Computed values

CaC<sub>4</sub>Se<sub>4</sub> (I4<sub>1</sub>/amd) by BEEF-vdW => lowest optical phonon at the zone centre (negative if imaginary) -37.29 cm⁻¹
ordered SnSe<sub>0.5</sub>Te<sub>0.5</sub> (P4/nmm) by WC => formation energy -0.35 eV/atom
EuAgSeF (P4/nmm), +1% uniaxial strain along [110] by PET-OMat-S (machine-learned potential) => energy relative to the unstrained cell 0.410 meV/atom, uniaxial stress, positive in tension 0.633 GPa
ZnN6 (C2) by GGA-PBEsol => volume 14.1 Å³/atom
ZrVP (P-62m) by GGA-PBEsol => density 6.396 g/cm³, mean distance to the nearest neighbour 2.528 Å, lattice constant a 6.667 Å, lattice constant c 3.503 Å, mean distance from the V site to its 12 nearest neighbours 2.767 Å
CaYAsS (R3m) by r²SCAN => density 4.032 g/cm³, mean distance to the nearest neighbour 2.871 Å, lattice constant a 4.092 Å, lattice constant c 20.11 Å, mean distance from the As site to its 6 nearest neighbours 2.885 Å
LiTiPdGa (F-43m) by GGA-PBEsol => static dielectric constant 30.5
hafnium(IV) oxide (Pa-3), on the lattice of RuO2 by r²SCAN => lowest optical phonon at the zone centre (negative if imaginary) -240.1 cm⁻¹
CdZn<sub>3</sub>Se<sub>3</sub>Te (Cm), +3% uniaxial strain along [001], other dimensions held by HSE (remark: without LO-TO splitting) => highest zone-center phonon 191 cm-1
HfZr<sub>2</sub>Cu (P4/mmm) by HSE => calculated band gap 0.00 eV
TaPtCuZn (F-43m) by HSE => formation energy -0.41 eV/atom
ordered NiAl<sub>1.5</sub>In<sub>0.5</sub> (Pn-3m) by MACE-MPA-0 (machine-learned potential) => volume 16.5 Å³/atom